{"compound": "ZnO in the layered hexagonal phase, with the layers constrained to be flat", "system": "clamped to the wurtzite phase's (0001) plane at +2% biaxial strain", "method": "r2SCAN+rVV10", "remark": "not checked against measurements", "a lattice parameter [angstrom]": 3.290, "lattice parameter c [angstrom]": 4.678}